formula  space group  system  method  remark  surface energy per unit area [J/m²]
NbW2Mo3  Cmmm  (100) surface plane, 9.0 Å thick layer  GGA-PBEsol  -  3.16
Ca3Ga2Ge2  Immm  (010) surface plane, 6.7 Å thick layer  DFT-LDA  doubtful: it includes the strain energy of another functional's geometry  1.11
HfNbSn  I4/mmm  (001) surface, 7.6 Å film  r²SCAN  -  1.15
Pt4Cu3Al  C2/m  (100) surface plane, 3.9 Å thick layer  EAM (force field)  -  2.36
Ga3Al2NP4  Cm  (010) surface plane, 5.6 Å thick layer  DFT-LDA  doubtful: it includes the strain energy of another functional's geometry  1.07
double perovskite Sr2IrCuO6  -  (100) surface plane, 5.3 Å thick layer  SevenNet-0 (machine-learned potential)  not the ground state  0.61
V3Ru5  Pbam  (100) surface plane, 13.0 Å thick layer  HSE  doubtful: it includes the strain energy of another functional's geometry  3.37
BaSnNb2O8  C2/m  (100) surface plane, 4.5 Å thick layer  GGA-PBEsol  -  1.43
MoIr2  I4_1/amd  (001) surface plane, 17.3 Å thick layer  MACE-MPA-0 (machine-learned potential)  -  2.99
YZn2Ge2  Cmcm  (001) surface plane, 6.0 Å thick layer  HSE  doubtful: it includes the strain energy of another functional's geometry  1.18
ScNbCo2  P4/mmm  (110) surface plane, 8.6 Å thick layer  GGA-PBEsol  -  1.72
Rh2Co  P-3m1  (10-10) surface, 6.8 Å film  GGA-PBEsol  -  2.71
InAl3P3Sb  R3m  (11-20) surface plane, 4.1 Å thick layer  r²SCAN  -  0.60
Ru3CoNiAl5  P4mm  (110) surface plane, 8.3 Å thick layer  GGA-PBEsol  -  2.38
Mg5Bi  P-62m  (10-10) surface plane, 19.2 Å thick layer  AM05  doubtful: it includes the strain energy of another functional's geometry  0.81
VPd5Au2  I4/mmm  (100) surface plane, 7.9 Å thick layer  HSE  doubtful: it includes the strain energy of another functional's geometry  1.07